DFT (r2SCAN) predicts that an O atom (neighbours Ga at 1.81 Å (which has 4 O), Zn at 1.86 Å (3 O), Ga at 1.99 Å (3 O); 2.67 Å from the defect) at an O vacancy holding two H (charge 0; as two H on metals; the missing O was bonded to 1 Ga and 2 Zn; nearest metals Ga at 1.8 Å, Zn at 2.0 Å, Zn at 2.8 Å, In at 2.9 Å and Ga at 3.7 Å) in a-InGaZnO4 at a low density of 4.75 g/cm³ (remark: such values missed their lab check; a learned potential made the glass) has a C_Q (e²qQ/h) of ¹⁷O of 5.31 MHz and a ηQ of 0.56.